DFT results

[DFT-PBEsol] InFe₃O₆ in R3, indium-site magnesium, 1 in 4: total magnetization of the cell = 19 Bohr magnetons, largest atomic spin magnetic moment = 3.458 Bohr magnetons
[BLYP] Pt₂CuAl in P4/mmm, aluminum-site germanium, 1 in 8 (remark: doubtful: it includes the strain energy of another functional's geometry): ΔE_sub = 2.30 eV
[MACE-MPA-0+D3(BJ) (machine-learned potential)] HfZrO₄ in Pmmn, zirconium-site tantalum, 1 in 8: ΔE_sub = 1.22 eV
[DFT-PBE] Ti2GaSi, (010) film, about 10 Å thick (on the ordered crystal's own axes), with Ge for the outermost Ga: mean distance to the closest neighbouring atom = 2.534 Å, thickness t measured between outermost atomic centres = 9.641 Å, shortest interatomic distance between a substituted site and the remainder of the film = 2.501 Å
[rev-vdW-DF2] Bi₂SbGaTe₆ in Cm: V/N = 32.6 Å³/atom
[DFT-PBEsol] Si7C, sheet (remark: doubtful: the cell and its end members may not have kept one structure): alloy formation energy relative to the end-member carbon and silicon sheets = 164.5 meV atom⁻¹
[DFT-PBEsol] Ca3NbO4 in Pm-3m (remark: doubtful): DOS near EF (about ±0.4 eV) = 0.381 states/eV per atom
[DFT-PBEsol] Ni2PAs in P-6m2, (11-20) surface, 7.0 Å film: DOS near EF (about ±0.2 eV) = 0.598 states/eV per atom
[DFT-PBEsol] Ga2GeSiO7 in Cm: heat of formation = -2.11 eV per atom
[DFT-PBEsol] ScInN₂ in R3̄m, neutral scandium antisite on the indium site, 28-atom cell: theoretical largest spacing between adjacent energy levels near the Fermi level = 1.696 eV, theoretical E_LUMO − E_HOMO = 1.696 eV
[PBE+D3(BJ)] Mo₂SSe₃ in P3m1, neutral selenium antisite on the molybdenum site (next to 6 Se), 24-atom cell, from the pure elements: defect formation energy = 5.27 eV
[TPSS] AuBeSb in Cmc2₁: DOS near EF (about ±0.4 eV) = 0.160 states/eV per atom